Calculated properties

At the PW91 level, LiCaSn2 [F-43m] shows an E_form of -0.29 eV/atom.
According to r2SCAN meta-GGA, TiMoSi4 [Amm2] has an E_form of -0.29 eV/atom.
According to SevenNet-0 (machine-learned potential), SrAl4 [I4/mmm] has an E_form of -0.24 eV/atom.
According to LAK, GaVC2 [R3m] (remark: doubtful: it includes the strain energy of another functional's geometry) has an E_form of 0.25 eV/atom.
According to GGA-PBEsol, Ta6NbC7 [R-3m] has an E_form of -0.67 eV/atom.
At the GGA-PBEsol level, La3LuO6 [Pm] shows an E_form of -3.51 eV/atom.
According to GGA-PBEsol, stannite Cu2MnSnSe4 [I-42m] has an E_form of -0.27 eV/atom.
At the rev-vdW-DF2 level, GeSi3C3Sn [P3m1] shows an E_form of 0.22 eV/atom.
At the optB88-vdW level, ZrPtNi2Si4 [Pm] (remark: doubtful: it includes the strain energy of another functional's geometry) shows an E_form of -0.43 eV/atom.
At the SevenNet-0 (machine-learned potential) level, Cs2Ba3Sr3 [R3m] shows an E_form of 0.15 eV/atom.
According to GGA-PBEsol, Pt7Ni [P2/m] has an E_form of -0.02 eV/atom.
According to GGA-PBE, Er2Ti2Ni15 [R-3m] has an E_form of -0.32 eV/atom.
According to PET-OMat-S (machine-learned potential), CsAu2I3 [Cmcm] has an E_form of -0.62 eV/atom.
According to PET-OMAD-S (machine-learned potential), Ta2Zr3MoC6 [P3m1] has an E_form of -0.73 eV/atom.
At the GGA-PBEsol level, Cu3Au-type LiAu3 shows an E_form of -0.36 eV/atom.
According to GGA-PBE, Hf4ZrCN4 [R3m] has an E_form of -1.62 eV/atom.